1. InGaZnO$_{4}$ (space group R3m) with 6.25% W substitution on the Zn sublattice (7.7×10²⁰ cm⁻³), Ga and Zn separated into different layers, periodic neutral dopants, undoped r2SCAN lattice parameters, site sym. 3m, w/o SOC: TASK on r2SCAN geometries (remark: not checked against measurements) mean energy of the majority-spin W d level in the conduction band (above the valence band edge) 4.76 eV, bottom of the majority-spin W d level in the conduction band (above the valence band edge) 4.72 eV, top of the majority-spin W d level in the conduction band (above the valence band edge) 4.78 eV, filling of the majority-spin W d level in the conduction band 0.0 %, share on W of the majority-spin W d level in the conduction band 62 %